Compound; Space group; Case; Method; Remark; Result
the gas-phase reaction InCl3 → InCl2 + Cl; -; -; a collision-limit estimate on PBE0-D3(BJ); not checked against measurements; "upper limit of log10 k∞ (k∞ in s⁻¹) at 200 °C -21.6; upper limit of log10 k∞ (k∞ in s⁻¹) at 300 °C -14.8; upper limit of log10 k∞ (k∞ in s⁻¹) at 400 °C -10.0"
amorphous In2O3; -; "O atom (bonded to 4 In; 3.37 Å from the defect) at interstitial H (charge +1; as a hydroxyl; nearest metals In at 2.9 Å, In at 2.9 Å, In at 2.9 Å, In at 3.1 Å and In at 3.1 Å)"; LAK on r2SCAN geometries; "such values missed their lab check; a learned potential made the glass; the sign means little, as η is near 1"; ¹⁷O quadrupolar coupling constant C_Q 2.28 MHz
bare InP (001) slab with a mixed-dimer 2×4 reconstruction; -; neutral N atom on P's site, in-plane supercell area 2.77 nm²; ωB97M-V//r2SCAN+rVV10; "r2SCAN+rVV10 missed its lab check; includes a rearrangement of the surface"; segregation energy from the seventh atomic layer to the top atomic layer (negative if favourable) 0.34 eV
bare Mo(110); -; "reaction MoOCl4 → MoOCl3* + Cl* at a full inhibitor layer of acetylacetone (enol) (bound by Hacac → C5H7O2* + ½ H2; 3.3 per nm²), 1.54 nm² cell, gas at 10 Pa"; transition-state theory on r2SCAN+rVV10; "not checked against measurements; an unconfirmed saddle; each molecule is taken to wait as the bound ion; the adsorbed precursor is ionized, so this holds only at about one per cell; with estimated vibrations"; "Arrhenius activation energy of the surface reaction starting from the adsorbed state at 400 °C 1.12 eV; base-10 logarithm of the Arrhenius A factor for reaction from the adsorbed precursor state in s⁻¹ at 400 °C 12.2; log10 of the surface reaction rate constant relative to the adsorbed state, k in s⁻¹, T = 400 °C 3.8; log10 of the site-normalised forward rate (s⁻¹) at 400 °C, reverse step neglected 3.7"
clean amorphous InGaZnO4; -; Xe atom (bonded to Zn of the surface) of reacted XeF2 (split into Xe (on Zn) and 2 × F (on Ga)), θ = 0.86 nm⁻²; r2SCAN+rVV10; "one small patch, and a learned potential made the glass; other products may be lower"; "d(Xe–Zn_surf) 3.02 Å; height h above the top non-H atom of the adsorbate-free slab 0.9 Å"
inward migration of O at the TaSi2(10-12) surface with Si termination; -; 1.0 O/nm², most stable site at depth ≤ 2.15 Å → most stable site at 2.15–4.3 Å depth; rev-vdW-DF2 + harmonic transition-state theory; not checked against measurements; "common logarithm of the first-order rate constant (s⁻¹) at 200 °C 4.3; common logarithm of the first-order rate constant (s⁻¹) at 300 °C 5.8; common logarithm of the first-order rate constant (s⁻¹) at 400 °C 6.8"
polar orthorhombic HfO2; No. 29; oxygen monovacancy (VO), global-minimum configuration found for each charge state; DD-r2SCAN; not checked against measurements; "relaxation volume in charge state +1 with the Fermi level at the valence band maximum -1.0 Å³; relaxation volume ΔV_rel of the +1 charge state, Fermi energy at the conduction band edge 0.8 Å³"
H interstitial in an amorphous Ga-Zn mixed oxide (Ga:Zn = 5:1 by moles of metal); -; 174-atom model no. 8; HISS + transition-state theory with r2SCAN prefactors; "a learned potential made the glass; the activation energy is too high, to judge by measurements"; "log10 diffusion coefficient (cm²/s) of the defect with charge +1 at T = 100 °C -20.2; log10 diffusion coefficient (cm²/s) of the defect with charge +1 at T = 200 °C -16.2; log10 diffusion coefficient (cm²/s) of the defect with charge +1 at T = 300 °C -13.5; log10 diffusion coefficient (cm²/s) of the defect with charge +1 at T = 400 °C -11.7"